First-principles data

Mg2Pd5Au5 (C2/m)
functional: SevenNet-l3i5 (machine-learned potential)
volume: 16.7 Å^3/atom

WMo2Al8(100) surface (C2/m), 13.5-Å-thick slab
functional: PBEsol
electronic density of states near the Fermi level (within about 0.2 eV): 0.492 states/eV per atom

In5AlAsP5 (R3)
functional: PBEsol
formation energy per atom: -0.26 eV atom⁻¹

manganese(II) sulfide (I-4m2), Fe substitutional on Mn, substituted fraction x = 1/16
functional: HSE12
calculated highest occupied to lowest unoccupied eigenvalue gap: 3.883 eV
total spin moment per cell: 1 μB
maximum local spin moment: 4.488 μB